Calculated properties

crystal, system, method, remark, result
bare Co(0001), "I atom (bonded to Hf, and to 2 Co of the surface; one of 3 alike) of intact adsorbed HfI4, coverage 1.19 per nm²", RPBE ΔSCF on r²SCAN+rVV10 geometries, not checked against measurements, "BE(I 3d5/2) + Φ(adsorbate-free surface) − BE(I 3d5/2, I bonded to Hf in HfI4 gas) -1.47 eV"
alpha-PbO2-type polymorph of TiO2 with 1 lutetium and 1 tantalum co-substituted for titanium in every 16 formula units, "lowest-energy configuration found, zero stress", r²SCAN+rVV10, this method missed its lab check; the rutile cell can't hold a distortion that may lower it; these methods wrongly put other TiO2 phases below rutile; the α-PbO2-type cell's phonons weren't tested, ΔE vs. rutile -43.1 meV per formula unit
CH3OH(ads) → CH3O(ads) + H(ads) on Mo(321) at a PhEt precoverage of 1.2 nm⁻², "1.67 nm² cell, PhEt: ethylbenzene", optB88-vdW//rev-vdW-DF2, the same calculation in rev-vdW-DF2 missed its lab check on clean surfaces' barriers; any barrier to entering the layer is left out, transition-state energy referenced to the vapour-phase reactant -0.70 eV
solid Hf(C15H39N4Si3)(Me) (C15H39N4Si3 has SMILES C[Si](C)(C)[N-]CCN(CC[N-][Si](C)(C)C)CC[N-][Si](C)(C)C), "molecular crystal, space group Pbca, 8 formula units per primitive cell, hypothetical packing copied from the Zr analogue", rev-vdW-DF2, this method missed its lab check on differences between like compounds; this functional's sublimation energies depend on the pseudopotentials, "electronic energy change on sublimation (no vibrational terms) 125.1 kJ/mol; subl. enthalpy (298 K, ΔE_static − 2RT approximation) 120.2 kJ/mol; E(unrelaxed isolated molecule) − E(crystal per molecule) 133.6 kJ/mol; energy change upon gas-phase geometry optimization of a molecule extracted from the crystal -8.4 kJ/mol"
step RuCl4* + Zn* → RuCl3* + ZnCl* on Ru(0001) with a preadsorbed Zn coverage of 15.7 nm⁻², supercell area of 1.02 nm², r²SCAN+rVV10//rev-vdW-DF2, "the same calculation in rev-vdW-DF2 missed its lab check on clean surfaces' barriers; the path's real top is probably higher; the barrier may be too low, as DFT didn't follow the whole path; only an estimate, as no saddle converged", "E_TS − E_IS, with the reactants adsorbed separately as the initial state 0.23 eV"
inward diffusion of O at the Co/Si-terminated CoSi(100) surface, "the most weakly bound atom of an adsorbed layer of 5.1 O atoms/nm² (4 per cell), with the others left on the surface, from its most stable site up to 2.15 Å deep to that 2.15 to 4.3 Å deep", BEEF-vdW on rescaled rev-vdW-DF2 geometries, "not checked against measurements; magnetic, but relaxed without spin; not the effective barrier, as the route passes a lower minimum that would trap the atom", "saddle-point energy relative to the initial site, ZPE not included 2.16 eV"
amorphous phase of In-Ga-Zn-O with 3:1:1 cation stoichiometry, "O atom (neighbours In at 2.12 Å (which has 4 O), In at 2.13 Å (4 O), In at 2.28 Å (6 O), In at 2.40 Å (6 O); 2.31 Å from the defect) at an O vacancy (charge +2; the missing O was bonded to 2 In and 2 Zn; nearest metals Zn at 2.1 Å, In at 2.2 Å, In at 2.4 Å, Zn at 3.1 Å and In at 3.8 Å), 1 eV smearing, energy calibration from the experimental ZnO peak position", r²SCAN with a full core hole, not checked against measurements; a learned potential made the glass, O K-edge σ_abs at peak 1 of 3 1.11 Mb; cross section at the 2nd of 3 maxima in the O K-edge NEXAFS 0.73 Mb; maximum cross-section of the 3rd of 3 peaks in the O K-edge absorption spectrum 0.71 Mb
"tungsten thermal ALD on W(110), precursor WBr5, second reactant NH3, third reactant H2", "doses: 10 Pa for 2 s then 100 Pa for 10 s then 100 Pa for 10 s, with 5 s purges", a mean-field microkinetic model on rev-vdW-DF2 (worse than guessing on published processes), "this model missed its lab check; depends on steps whose barriers are unknown; saturation is unsure, as dense layers rebuild the surface; by-products leave only because the model's crowding weakens their binding; self-limited growth", net growth per cycle (GPC) of W at 400 °C 0.15 atoms/nm²